Ir single atom + V_S(top) + V_S(bottom), nearest pair, in free-standing 1T-HfS2 monolayer, at the relaxed adatom position by r2SCAN+rVV10 (remark: the spin state depends on the k-mesh) => Hirshfeld moment of Ir 0.01 μB, net spin moment 1 μB
Cr-substituted polar orthorhombic HfO2 with Cr on 12.5% of cation sites and 3.12% of the O sites vacant to compensate it, 0 GPa, Hf28Cr4O62 quasirandom supercell, single configuration, single domain, 1-axis on the long axis, 3-axis on the polarization vector as defined from cubic fluorite by LDA (remark: not checked against measurements) => piezoelectric constant d33 -1.9 pm/V, piezoelectric constant d31 -0.8 pm/V, piezoelectric constant d32 -2.3 pm/V, piezoelectric constant d15 -1.6 pm/V, piezoelectric constant d24 7.2 pm/V, piezoelectric constant d33,f of a clamped film (along c) -3.01 pm/V
low-density amorphous InGaZnO4 (4.75 g/cm³), Zn atom (bonded to 4 O; 2.86 Å from the defect) at interstitial H (charge -1; as a hydroxyl; nearest metals Zn at 2.6 Å, In at 2.8 Å, In at 2.8 Å, Zn at 2.9 Å and Zn at 3.1 Å) by LAK on r2SCAN geometries (remark: such values missed their lab check; a learned potential made the glass; it may ionize in a larger cell; metals trap two of the electrons, and in HSE06 such forms are almost never as stable as charge +1) => quadrupole coupling C_Q of ⁶⁷Zn 20.2 MHz
gaseous SiF4, name: silicon tetrafluoride by CCSD(T)//ωB97X-D3(BJ) => vertical ionization energy 16.51 eV, adiabatic ionization energy 15.56 eV
pristine Mo(110), reaction MoOCl4 → MoCl4* + O* at a full inhibitor layer of butanal (bound by butanal → C4H7O* + ½ H2; 5.9 per nm²), 10 Pa gas pressure, 1.54 nm² cell by transition-state theory on r2SCAN+rVV10 (remark: not checked against measurements; an unconfirmed saddle; each molecule is taken to wait as the bound ion; its electronic state is in doubt; the adsorbed precursor is ionized, so this holds only at about one per cell; with estimated vibrations) => Arrhenius activation energy of the reaction from the adsorbed state (400 °C) 1.95 eV, log10 of the prefactor of the reaction from the adsorbed state in s⁻¹ (400 °C) 12.2, log10 of the rate constant of the reaction from the adsorbed state in s⁻¹ (400 °C) -2.3, log10 of the forward rate per site in s⁻¹, ignoring the reverse reaction (400 °C) -2.3
reaction Ru(CH2CHCHCH2)(PhEt)* + O* → Ru(CH2CHCHCH2)* + cyclo[C(CH2CH3)(O)CHCHCHCHCH]* on Ru(0001), PhEt: ethylbenzene by optB88-vdW//rev-vdW-DF2 (remark: this method puts whole depositions too far uphill) => reaction energy (each species adsorbed separately) 0.42 eV
gas-phase dissociative ionization e⁻ + AlMe(OAc) → Al(OAc)⁺ + CH3 + 2 e⁻ by B2GP-PLYP-D3(BJ)//ωB97X-D3(BJ) (remark: not checked against measurements) => thermochemical threshold energy at 0 K 9.67 eV
Ag at the Σ11 (113)[1-10] symmetric tilt grain boundary in fcc Ir, substituting for Ir, 2.72 solute atoms per nm² by PBEsol with spin–orbit coupling + Landauer transport (remark: the same calculation in r2SCAN missed its lab check on pure metals' clean boundaries; may not be converged) => specific resistance added to the clean boundary's 0.171 fΩ m², specific resistance 0.500 fΩ m², mean electron reflection probability 49.2 %, Landauer conductance per area 0.9841 ×10¹⁵ S/m²
a-InZnO (In:Zn = 1:2), In atom (bonded to 5 O; to 6 O without the defect; 2.65 Å from the defect) at an O vacancy holding two H (charge +2; as one H on metal and a hydroxyl; the missing O was bonded to 2 In and 2 Zn; nearest metals Zn at 2.0 Å, In at 2.1 Å, In at 2.6 Å, Zn at 3.0 Å and Zn at 3.0 Å) by HSE06 on r2SCAN geometries (remark: such values missed their lab check, which had only other elements; a learned potential made the glass) => quadrupole coupling C_Q of ¹¹⁵In -264 MHz
the gas-phase dissociative electron attachment e⁻ + SnF3I → SnF3 + I⁻ by r2SCAN-D4//ωB97X-D3(BJ) (remark: not checked against measurements) => thermochemical threshold energy at 0 K -0.59 eV
excess oxygen atom in a-Mo2C, in one cell, at the highest saddle of the easiest endless path, with nearby atoms Mo 2.01, Mo 2.09, Mo 2.11, Mo 2.25, C 2.29, Mo 2.48 Å away by r2SCAN (remark: a learned potential made the glass) => Bader charge of O -1.18 e, rough partial volume of O 6.3 Å³, largest displacement of a host atom (one of C) 0.53 Å
α-Al2O3, Ge in an interstitial position (Ge_i), most stable configuration on the diffusion path by PBEsol (remark: a rival form or path lies close; not checked against measurements) => lowest principal value of the elastic dipole (positive if it expands the crystal) (charge +4, Fermi level at the valence band top) 9.4 eV, middle principal value of the elastic dipole (positive if it expands the crystal) (charge +4, Fermi level at the valence band top) 11.0 eV, highest principal value of the elastic dipole (positive if it expands the crystal) (charge +4, Fermi level at the valence band top) 56.2 eV